Calculated properties

We ran transition-state theory on HSE06-D3(BJ)//r2SCAN+rVV10 with a ωB97M-V cluster correction on the etch step (*O)3Si(NH2) + H2O(g) → (*O)3Si(OH) + NH3(g) (H2O replacing NH2) on hydroxylated α-cristobalite SiO$_2$(101) (4.9 OH/nm², single silanols) (1.63 nm² cell) (remark: r2SCAN+rVV10 missed its lab check on barriers) and found that its log10(r/s⁻¹) for barrier crossing per vacant site from the gas at 1 Torr and 25 °C is -11.8, its log10(r/s⁻¹) for barrier crossing per vacant site from the gas at 1 Torr and 250 °C is -5.6, its log10(r/s⁻¹) for barrier crossing per vacant site from the gas at 1 Torr and 600 °C is -2.2, its decadic logarithm of the barrier-crossing rate constant in s⁻¹ from the adsorbed state at 25 °C is -11.3, its decadic logarithm of the barrier-crossing rate constant in s⁻¹ from the adsorbed state at 250 °C is -0.7 and its decadic logarithm of the barrier-crossing rate constant in s⁻¹ from the adsorbed state at 600 °C is 5.0.
We ran transition-state theory on ωB97M-V//r2SCAN+rVV10 with a CCSD(T) cluster correction on the etch step (*O)2(*SiH)SiH + HCl(g) → (*O)2SiHCl + *SiH2 (HCl breaking the Si-Si dimer bond; O inserted in two of its back bonds) on Si(100)-(2×1) passivated with one H per dimer atom (two per dimer) (1.18 nm² cell) (remark: r2SCAN+rVV10 missed its lab check on barriers) and found that its log10(rate/s⁻¹) per free site, from the gas at 1 Torr and 25 °C is -20.0, its log10(rate/s⁻¹) per free site, from the gas at 1 Torr and 250 °C is -10.1, its log10(rate/s⁻¹) per free site, from the gas at 1 Torr and 600 °C is -4.7 and its common logarithm of the elementary-step rate constant in s⁻¹ at 25 °C, referenced to the adsorbed state is -12.8.
When the etch step F2(g) → F (on a further Ge) + F (on its neighbour Ge and a further Ge), with the surface's Ge-Ge parted (the first reaction of F2 near the Si-Ge back bond of (*Ge)2SiF2; once the site has reacted with 1 F2) on Si0.5Ge0.5(100)-(2×1), with one F on each dimer atom (at a site where one Ge atom starts bonded to Si at 2.37, Ge at 2.43, Ge at 2.44, Ge at 2.44 Å, 1.22 nm² cell) is calculated with transition-state theory on HSE06-D3(BJ)//r2SCAN+rVV10 (remark: r2SCAN+rVV10 missed its lab check on barriers; another bond may react more easily; one random arrangement of the alloy), the log10(rate/s⁻¹) per free site, from the gas at 1 Torr and 25 °C is 2.0, the log10(rate/s⁻¹) per free site, from the gas at 1 Torr and 250 °C is 2.6 and the log10(rate/s⁻¹) per free site, from the gas at 1 Torr and 600 °C is 3.0.